{"formula": "VLiSi₂O₆ pyroxene", "xc": "r²SCAN+U", "E_AFM − EFM at the same geometry [meV per magnetic atom]": -19.6, "change in E_AFM − EFM per 1% volume expansion [meV per magnetic atom]": 2.84, "relative volume difference between parallel and antiparallel spin alignments (parallel minus antiparallel) [%]": 0.33, "local moment size ratio mFM/m_AFM": 1.01, "absolute change in the FM–AFM energy difference for a 1% volume increase [meV per magnetic atom]": 2.84, "magnitude of the critical volume strain for the energy crossover of the two magnetic orderings [%]": 5.5}
{"formula": "Ba2CoTaO6", "sg": "I4/mmm", "xc": "r²SCAN+U", "E_AFM − EFM at the same geometry [meV per magnetic atom]": -28.5, "change in E_AFM − EFM per 1% volume expansion [meV per magnetic atom]": 1.30, "relative volume difference between parallel and antiparallel spin alignments (parallel minus antiparallel) [%]": 0.11, "local moment size ratio mFM/m_AFM": 1.01}
{"formula": "ThCo2Si2", "sg": "I4/mmm", "xc": "r²SCAN", "E_AFM − EFM at the same geometry [meV per magnetic atom]": 7.5, "change in E_AFM − EFM per 1% volume expansion [meV per magnetic atom]": -0.97, "relative volume difference between parallel and antiparallel spin alignments (parallel minus antiparallel) [%]": -0.26, "local moment size ratio mFM/m_AFM": 1.02}
{"formula": "CrLiGeO₄", "sg": "P4₁22, tetragonal", "xc": "r²SCAN+U", "E_AFM − EFM at the same geometry [meV per magnetic atom]": -22.8, "change in E_AFM − EFM per 1% volume expansion [meV per magnetic atom]": 2.65, "local moment size ratio mFM/m_AFM": 1.01, "relative volume difference between parallel and antiparallel spin alignments (parallel minus antiparallel) [%]": 0.40, "fraction of the energy advantage of antiparallel over parallel spins lost on a 1% increase in volume [%]": 11.6, "E(FM) − E(AFM) with both orders on one fixed structure [meV per magnetic atom]": 23}
{"formula": "Sc2MnFe2Co", "sg": "C2/m", "xc": "r²SCAN", "E_AFM − EFM at the same geometry [meV per magnetic atom]": 65.6, "change in E_AFM − EFM per 1% volume expansion [meV per magnetic atom]": 0.76, "relative volume difference between parallel and antiparallel spin alignments (parallel minus antiparallel) [%]": 0.78, "local moment size ratio mFM/m_AFM": 1.12}
{"formula": "BiCu3O2(SeO3)2Cl", "sg": "Pmmn", "xc": "r²SCAN+rVV10", "E_AFM − EFM at the same geometry [meV per magnetic atom]": -0.1, "change in E_AFM − EFM per 1% volume expansion [meV per magnetic atom]": 0.01, "local moment size ratio mFM/m_AFM": 1.00, "relative volume difference between parallel and antiparallel spin alignments (parallel minus antiparallel) [%]": 0.00}
{"formula": "τ-MnAl", "sg": "P4/mmm", "xc": "r²SCAN", "E_AFM − EFM at the same geometry [meV per magnetic atom]": -71.0, "change in E_AFM − EFM per 1% volume expansion [meV per magnetic atom]": -6.81, "local moment size ratio mFM/m_AFM": 0.90}
{"formula": "InCu₄Mn", "sg": "F4̄3m, cubic", "xc": "r²SCAN", "E_AFM − EFM at the same geometry [meV per magnetic atom]": 68.1, "change in E_AFM − EFM per 1% volume expansion [meV per magnetic atom]": -0.73, "relative volume difference between parallel and antiparallel spin alignments (parallel minus antiparallel) [%]": -0.11, "local moment size ratio mFM/m_AFM": 1.00}